Calculated properties

non-crystalline In–Ga–Zn oxide with [In]:[Ga]:[Zn] = 1:4:1, Ga atom (bonded to 5 O; 3.35 Å from the defect) at interstitial H (charge +1; as a hydroxyl; nearest metals Ga at 2.4 Å, In at 2.7 Å, Ga at 3.0 Å, Zn at 3.1 Å and Ga at 3.4 Å) by r2SCAN meta-GGA (remark: such values missed their lab check; a learned potential made the glass) → nuclear quadrupole coupling constant C_Q of ⁷¹Ga -11.4 MHz, quadrupolar asymmetry parameter η_Q 0.74
a-Ga-Zn-O (cation ratio Ga:Zn = 5:1), Ga atom (bonded to 5 O; to 4 O without the defect; 3.47 Å from the defect) at an O vacancy (charge +2; the missing O was bonded to 3 Ga and 1 Zn; nearest metals Ga at 1.9 Å, Ga at 2.3 Å, Zn at 2.5 Å, Ga at 2.8 Å and Ga at 3.0 Å) by r2SCAN meta-GGA (remark: such values missed their lab check; a learned potential made the glass; includes a lasting rearrangement of the glass) → nuclear quadrupole coupling constant C_Q of ⁷¹Ga -8.6 MHz, quadrupolar asymmetry parameter η_Q 0.30
a-Ga-Zn-O (cation ratio Ga:Zn = 1:1), Ga atom (bonded to 4 O at 1.79 to 1.87 Å), defect-free, quenched sample 8 by HSE06 on r²SCAN geometries (remark: such values missed their lab check; a learned potential made the glass) → nuclear quadrupole coupling constant C_Q of ⁷¹Ga 15.1 MHz
amorphous InGaZnO4 with a low mass density of 5.53 g cm⁻³, Ga atom (bonded to 4 O; 3.51 Å from the defect) at an O vacancy with one H 2.5 Å away (charge -1; as H on metal; the missing O was bonded to 4 In; the metals nearest to the vacant site are In at 1.9 Å, In at 2.0 Å, In at 2.5 Å, In at 2.7 Å and Ga at 3.6 Å) by r2SCAN meta-GGA (remark: such values missed their lab check; a learned potential made the glass; metals trap two of the electrons, and in HSE06 such forms are almost never as stable as charge +1; includes a lasting rearrangement of the glass) → nuclear quadrupole coupling constant C_Q of ⁷¹Ga -12.0 MHz, quadrupolar asymmetry parameter η_Q 0.59
non-crystalline In–Ga–Zn oxide with [In]:[Ga]:[Zn] = 1:3:6, Ga atom (bonded to 4 O; 3.77 Å from the defect) at an O vacancy (charge +2; the missing O was bonded to 1 Ga and 3 Zn; nearest metals Ga at 2.0 Å, Zn at 2.1 Å, Zn at 2.7 Å, Zn at 2.8 Å and Ga at 3.4 Å) by HSE06 on r²SCAN geometries (remark: such values missed their lab check; a learned potential made the glass; the sign means little, as η is near 1) → nuclear quadrupole coupling constant C_Q of ⁷¹Ga -13.4 MHz
a-Ga-Zn-O (cation ratio Ga:Zn = 1:2), Ga atom (with a share of the trapped electrons; neighbours O at 1.89, 1.96 and 1.97 Å; nearest metal Zn at 2.41 Å; 5.71 Å from the defect) at interstitial H (charge -1; as a hydroxyl; nearest metals Zn at 2.2 Å, Zn at 2.4 Å, Zn at 2.4 Å, Zn at 2.5 Å and Zn at 2.6 Å) by LAK on r²SCAN geometries (remark: such values missed their lab check; a learned potential made the glass; metals trap two of the electrons, and in HSE06 such forms are almost never as stable as charge +1; includes a lasting rearrangement of the glass) → nuclear quadrupole coupling constant C_Q of ⁷¹Ga -30.4 MHz, quadrupolar asymmetry parameter η_Q 0.49
a-Ga-Zn-O (cation ratio Ga:Zn = 2:1), Ga atom (with a share of the trapped electrons; neighbours O at 1.85, 1.90 and 1.93 Å; nearest metal Ga at 2.53 Å; 3.07 Å from the defect) at an O vacancy holding one H (charge -1; as H on metal; the missing O was bonded to 2 Ga and 1 Zn; nearest metals Ga at 1.8 Å, Ga at 1.9 Å, Ga at 3.1 Å, Ga at 3.1 Å and Zn at 3.3 Å) by r2SCAN meta-GGA (remark: such values missed their lab check; a learned potential made the glass; metals trap two of the electrons) → nuclear quadrupole coupling constant C_Q of ⁷¹Ga 14.8 MHz, quadrupolar asymmetry parameter η_Q 0.58
a-In-Ga-O (cation ratio In:Ga = 1:1), Ga atom (bonded to 5 O at 1.89 to 2.15 Å), defect-free, quenched sample 8 by HSE06 on r²SCAN geometries (remark: such values missed their lab check; a learned potential made the glass; the sign means little, as η is near 1) → nuclear quadrupole coupling constant C_Q of ⁷¹Ga 15.8 MHz
non-crystalline In–Ga–Zn oxide with [In]:[Ga]:[Zn] = 2:3:1, Ga atom (bonded to 5 O; to 4 O without the defect; 2.50 Å from the defect) at interstitial H (charge +1; as a hydroxyl; nearest metals Ga at 2.3 Å, Ga at 2.5 Å, Ga at 2.5 Å, Ga at 2.9 Å and Zn at 3.0 Å) by r2SCAN meta-GGA (remark: such values missed their lab check; a learned potential made the glass; includes a lasting rearrangement of the glass) → nuclear quadrupole coupling constant C_Q of ⁷¹Ga -5.4 MHz, quadrupolar asymmetry parameter η_Q 0.86
a-In-Ga-O (cation ratio In:Ga = 1:5), Ga atom (bonded to 4 O; 2.67 Å from the defect) at an O vacancy holding one H (charge +1; as H on metal; the missing O was bonded to 1 In and 2 Ga; nearest metals Ga at 1.7 Å, In at 2.2 Å, Ga at 2.8 Å, Ga at 3.0 Å and Ga at 3.3 Å) by r2SCAN meta-GGA (remark: such values missed their lab check; a learned potential made the glass; includes a lasting rearrangement of the glass) → nuclear quadrupole coupling constant C_Q of ⁷¹Ga 13.8 MHz, quadrupolar asymmetry parameter η_Q 0.48
a-In-Ga-O (cation ratio In:Ga = 1:2), Ga atom (bonded to 4 O; 3.04 Å from the defect) at an O vacancy holding two H (charge 0; as two H on metals; the missing O was bonded to 2 In and 1 Ga; nearest metals Ga at 1.9 Å, Ga at 2.7 Å, In at 2.9 Å, Ga at 3.2 Å and In at 3.3 Å) by HSE06 on r²SCAN geometries (remark: such values missed their lab check; a learned potential made the glass) → nuclear quadrupole coupling constant C_Q of ⁷¹Ga -15.3 MHz
amorphous In-Ga-Zn oxide (In:Ga:Zn = 1:2:1), Ga atom (bonded to 4 O; 2.38 Å from the defect) at an O vacancy holding two H (charge +2; as one H on metal and a hydroxyl; the missing O was bonded to 2 Ga and 1 Zn; nearest metals Ga at 1.7 Å, Zn at 2.1 Å, Ga at 2.9 Å, Ga at 3.1 Å and Zn at 3.3 Å) by LAK on r²SCAN geometries (remark: such values missed their lab check; a learned potential made the glass; includes a lasting rearrangement of the glass) → nuclear quadrupole coupling constant C_Q of ⁷¹Ga -15.0 MHz
non-crystalline In–Ga–Zn oxide with [In]:[Ga]:[Zn] = 3:2:1, Ga atom (bonded to 4 O; 3.22 Å from the defect) at interstitial H (charge -1; as a hydroxyl; nearest metals Zn at 2.4 Å, Zn at 2.6 Å, Ga at 2.7 Å, In at 2.7 Å and In at 3.0 Å) by r2SCAN meta-GGA (remark: such values missed their lab check; a learned potential made the glass; metals trap two of the electrons, and in HSE06 such forms are almost never as stable as charge +1; includes a lasting rearrangement of the glass) → nuclear quadrupole coupling constant C_Q of ⁷¹Ga 7.0 MHz, quadrupolar asymmetry parameter η_Q 0.72
amorphous Ga2O3 (a-Ga2O3), Ga atom (bonded to 4 O; 3.55 Å from the defect) at an O vacancy (charge 0; the missing O was bonded to 3 Ga; nearest metals Ga at 1.4 Å, Ga at 1.7 Å, Ga at 2.5 Å, Ga at 3.3 Å and Ga at 3.4 Å) by LAK on r²SCAN geometries (remark: such values missed their lab check; a learned potential made the glass) → nuclear quadrupole coupling constant C_Q of ⁷¹Ga 16.1 MHz
a-In-Ga-O (cation ratio In:Ga = 2:1), Ga atom (bonded to 5 O at 1.87 to 2.14 Å), defect-free, quenched sample 8 by HSE06 on r²SCAN geometries (remark: such values missed their lab check; a learned potential made the glass) → nuclear quadrupole coupling constant C_Q of ⁷¹Ga 16.0 MHz
non-crystalline In–Ga–Zn oxide with [In]:[Ga]:[Zn] = 1:3:2, Ga atom (bonded to 5 O; 3.63 Å from the defect) at interstitial H (charge -1; as a hydroxyl; nearest metals Ga at 2.3 Å, Zn at 2.5 Å, Zn at 3.0 Å, In at 3.2 Å and Zn at 3.4 Å) by HSE06 on r²SCAN geometries (remark: such values missed their lab check; a learned potential made the glass; metals trap two of the electrons, and in HSE06 such forms are almost never as stable as charge +1) → nuclear quadrupole coupling constant C_Q of ⁷¹Ga -20.9 MHz